First-principles data

| Formula | Space group | Case | Theory | Remark | Result |
|---|---|---|---|---|---|
| Zn2Be3Te5 | C2 | interstitial H | r2SCAN, against HSE06's band edges | - | position of the defect's donor level below E_CBM 1.94 eV; energy separation between the deepest defect level and the nearest band edge 0.86 eV; acceptor level position above Ev 0.86 eV; formation energy of interstitial H⁺ with the Fermi level at the valence band maximum 1.33 eV |
| Ba3PtZrSe2S4 | Cc | Na on Ba's site | r2SCAN, against HSE06's band edges | - | position of the defect's donor level below E_CBM 1.64 eV; acceptor level position above Ev 0.58 eV; energy separation between the deepest defect level and the nearest band edge 0.58 eV; defect-related photoluminescence (PL) peak energy 1.18 eV; classical capture barrier 0.60 eV |
| wurtzite beryllium telluride | P6₃mc, hexagonal | hydrogen interstitial (Hᵢ) | r2SCAN, against HSE06's band edges | - | position of the defect's donor level below E_CBM 2.22 eV; acceptor level position above Ev 0.69 eV; energy separation between the deepest defect level and the nearest band edge 0.69 eV; formation energy of interstitial H⁺ with the Fermi level at the valence band maximum 1.69 eV |
| Ti₃O₃N₂ | Cmcm, orthorhombic | aluminum atom occupying a titanium lattice site (Al_Ti) | r2SCAN, against HSE06's band edges | - | position of the defect's donor level below E_CBM 1.79 eV; energy separation between the deepest defect level and the nearest band edge 0.94 eV; acceptor level position above Ev 0.94 eV; classical capture barrier 0.81 eV; acceptor-related emission peak energy 1.55 eV |
| ScIn3O6 | R-3 | interstitial H | a hydrogen-like model (on r2SCAN's band mass) | a hydrogen-like estimate | position of the defect's donor level below E_CBM 0.02 eV; energy separation between the deepest defect level and the nearest band edge 0.02 eV |
| Ra₂InPaO₆ | Fm-3m, cubic | potassium atom occupying a radium lattice site (K_Ra) | r2SCAN, against HSE06's band edges | - | position of the defect's donor level below E_CBM 4.95 eV; dopant acceptor level above the VBM 0.23 eV; energy separation between the deepest defect level and the nearest band edge 0.23 eV |
| GeSCl₂ | Pna2₁, orthorhombic | gallium atom occupying a germanium lattice site (Ga_Ge) | r2SCAN+rVV10, against HSE06's band edges | relaxed again to a b axis 12% shorter than its try's | position of the defect's donor level below E_CBM 3.04 eV |
| silicon ditelluride (SiTe₂) | P2₁/c, monoclinic | hydrogen interstitial (Hᵢ) | r2SCAN+rVV10, against HSE06's band edges | - | position of the defect's donor level below E_CBM 0.89 eV; acceptor level position above Ev 0.86 eV; energy separation between the deepest defect level and the nearest band edge 0.86 eV; formation energy of interstitial H⁺ with the Fermi level at the valence band maximum 0.87 eV |
| kotoite-type cadmium orthoborate | - | hydrogen interstitial (Hᵢ) | r2SCAN, against HSE06's band edges | - | position of the defect's donor level below E_CBM 0.25 eV; acceptor level position above Ev 2.98 eV; energy separation between the deepest defect level and the nearest band edge 0.25 eV; H⁺ interstitial formation energy at the top of the valence band (chemical potential from H₂ gas) -1.17 eV |
| GaAl₃O₆ | R3, rhombohedral | fluorine interstitial (Fᵢ) | r2SCAN, against HSE06's band edges | - | position of the defect's donor level below E_CBM 4.17 eV; energy separation between the deepest defect level and the nearest band edge 2.66 eV; acceptor level position above Ev 2.66 eV |
| Mg₈Ga₁₁Sn₈As₂₇ | I-4, tetragonal | germanium atom occupying a gallium lattice site (Ge_Ga) | a hydrogen-like model (on r2SCAN's band mass) | a hydrogen-like estimate | position of the defect's donor level below E_CBM 0.01 eV; energy separation between the deepest defect level and the nearest band edge 0.01 eV |
| Zn₄Ta₂O₉ | P-3c1, trigonal | manganese atom occupying a zinc lattice site (Mn_Zn) | r2SCAN, against HSE06's band edges | - | position of the defect's donor level below E_CBM 2.43 eV; energy separation between the deepest defect level and the nearest band edge 2.33 eV |
| SrPbAlTaO₆ | F-43m, cubic | nitrogen atom occupying an oxygen lattice site (N_O) | r2SCAN, against HSE06's band edges | - | position of the defect's donor level below E_CBM 3.39 eV; acceptor level position above Ev 1.32 eV; depth of the deepest N level 1.32 eV |
| Zn₂SiS₄ | I-4, tetragonal | phosphorus atom occupying a sulfur lattice site (P_S) | r2SCAN, against HSE06's band edges | - | position of the defect's donor level below E_CBM 2.80 eV; dopant acceptor level above the VBM 1.76 eV; energy separation between the deepest defect level and the nearest band edge 1.76 eV |
| BaSi2O5 | Pnma | interstitial Cu | r2SCAN, against HSE06's band edges | - | position of the defect's donor level below E_CBM 1.44 eV; energy separation between the deepest defect level and the nearest band edge 1.44 eV; acceptor level position above Ev 5.16 eV |
| Be₂Si₂C₃ | P4₂/nmc, tetragonal | hydrogen interstitial (Hᵢ) | a hydrogen-like model (on r2SCAN's band mass) | a hydrogen-like estimate | position of the defect's donor level below E_CBM 0.02 eV; energy separation between the deepest defect level and the nearest band edge 0.02 eV |